Computed values

At the r2SCAN level, an Ar interstitial defect in α-quartz GeO2 (P3_121) (remark: the guest may have taken a host atom's site) shows a Q_Bader(Ar), q = +2 of 0.02 e. At the r2SCAN level, an Ar interstitial defect in monoclinic WO3 (tungsten oxide) (P2_1/c) shows a Q_Bader(Ar), q = 0 of -0.02 e. At the r2SCAN level, an Ar interstitial defect in orthorhombic MgZnO2 (magnesium zinc oxide) (Pmc2_1) (an ordered alloy) shows a Q_Bader(Ar), q = 0 of -0.09 e.